Computed values

cubic Ti3AuH3 in Pm-3n, cubic
functional: DFT (r2SCAN)
average binding energy of the H atoms: 0.67 eV atom⁻¹
relative volume increase over the lattice with all hydrogen extracted: 11.3 %
E_hull of the fully H-depleted phase (that phase excluded from the hull): -109 meV atom⁻¹
energy above hull (E_hull) of the H-free host framework: -109 meV atom⁻¹
binding energy averaged over the H atoms: 0.67 eV